[DFT (PBEsol)] Sr2Zn3Ge in Pmm2 (remark: without LO-TO splitting): highest zone-center phonon frequency = 216 cm⁻¹
[r2SCAN meta-GGA] CuZnHgBTe4 in I-4: mean electron effective mass = 0.09 electron masses
[DFT-LDA] ScAuAg in P4/mmm: volume = 17.3 Å³ per atom
[r2SCAN meta-GGA] L12 ZrRh3, biaxial ε∥ = +1.2%, (111) plane (remark: without LO-TO splitting): highest zone-center phonon frequency = 206 cm⁻¹
[optPBE-vdW] ScMgPt2Al in I-4m2: volume = 18.3 Å³ per atom
[HSE06 hybrid DFT] AuSbSn in P4/nmm: volume = 24.6 Å³ per atom
[MACE-MPA-0 (machine-learned potential)] ordered CdS0.75Te0.125Se0.125 in Pm: shear modulus (Hill average) = 14.32 GPa, Young's modulus (Hill average) = 38.92 GPa, Poisson's ratio (Hill average) = 0.359, longitudinal speed of sound in a polycrystal = 3.672 km/s, transverse speed of sound in a polycrystal = 1.722 km/s, elastic Debye temperature = 190.3 K
[DFT (PBEsol)] SnSiO4 in C2221: shear modulus (Hill average) = 15.80 GPa, Young's modulus (Hill average) = 30.56 GPa, longitudinal speed of sound in a polycrystal = 2.920 km/s, transverse speed of sound in a polycrystal = 2.097 km/s, elastic Debye temperature = 266.7 K